DFT results

## the reaction cyclo[CCHCHCH(O)CHCH]* + O* → cyclo[CCCHCH(O)CHCH]* + OH* on Ru(10-15)
RPBE//rev-vdW-DF2 results
transition-state energy relative to the separately adsorbed reactants: 1.74 eV